First-principles data

1. an O vacancy in amorphous In-Ga-Zn oxide (In:Ga:Zn = 1:3:6), 154-atom sample no. 7: HISS + transition-state theory with r²SCAN prefactors (remark: a learned potential made the glass; not checked against measurements) E_a from an Arrhenius fit of the defect diffusivity over 100–400 °C, charge state +2 2.08 eV, log10 of the diffusion pre-exponential factor D_0 in cm²/s, charge state +2, 100 to 400 °C -1.8
2. an O vacancy in amorphous InGaZnO4, 168-atom sample no. 8: HSE06 + transition-state theory with r²SCAN prefactors (remark: a learned potential made the glass; not checked against measurements; corrected for the glass's own relaxation; a lower path may be missing) E_a from an Arrhenius fit of the defect diffusivity over 100–400 °C, charge state +2 1.39 eV, log10 of the diffusion pre-exponential factor D_0 in cm²/s, charge state +2, 100 to 400 °C -1.4
3. hydrogen interstitial (H_i) in a-In-Ga-Zn-O with In:Ga:Zn = 1:2:1, mean of the samples: r²SCAN + transition-state theory (remark: a learned potential made the glass; the activation energy is too high, to judge by measurements) E_a from an Arrhenius fit of the defect diffusivity over 100–400 °C, charge state +1 1.31 eV
4. an O vacancy in amorphous In-Ga oxide (In:Ga = 3:1), 180-atom sample no. 5: HSE06 (relaxed in HSE06) + transition-state theory with r²SCAN prefactors (remark: a learned potential made the glass; not checked against measurements; corrected for the glass's own relaxation) E_a from an Arrhenius fit of the defect diffusivity over 100–400 °C, charge state +2 1.55 eV, log10 of the diffusion pre-exponential factor D_0 in cm²/s, charge state +2, 100 to 400 °C -0.9
5. hydrogen interstitial (H_i) in a-In-Ga-Zn-O with In:Ga:Zn = 1:1:4, 156-atom cell, configuration 5: HSE06 (relaxed in HSE06) + transition-state theory with r²SCAN prefactors (remark: a learned potential made the glass; the activation energy is too high, to judge by measurements) E_a from an Arrhenius fit of the defect diffusivity over 100–400 °C, charge state +1 1.35 eV, log10 of the diffusion pre-exponential factor D_0 in cm²/s, charge state +1, 100 to 400 °C -0.4
6. an O vacancy in amorphous In2O3, 180-atom sample no. 4: DD-PBE0 + transition-state theory with r²SCAN prefactors (remark: a learned potential made the glass; not checked against measurements; the highest saddle's energy is only estimated) E_a from an Arrhenius fit of the defect diffusivity over 100–400 °C, charge state +2 1.12 eV, log10 of the diffusion pre-exponential factor D_0 in cm²/s, charge state +2, 100 to 400 °C -1.2
7. oxygen vacancy in amorphous gallium–zinc oxide (Ga:Zn atomic ratio 1:5), 150-atom cell, configuration 5: r²SCAN + transition-state theory (remark: a learned potential made the glass; not checked against measurements) E_a from an Arrhenius fit of the defect diffusivity over 100–400 °C, charge state +2 1.42 eV, log10 of the diffusion pre-exponential factor D_0 in cm²/s, charge state +2, 100 to 400 °C -1.4
8. oxygen vacancy in amorphous In–Ga–Zn–O (In:Ga:Zn = 3:1:1), 168-atom cell, configuration 1: HSE06 (relaxed in HSE06) + transition-state theory with r²SCAN prefactors (remark: a learned potential made the glass; not checked against measurements) E_a from an Arrhenius fit of the defect diffusivity over 100–400 °C, charge state +2 1.40 eV, log10 of the diffusion pre-exponential factor D_0 in cm²/s, charge state +2, 100 to 400 °C -0.6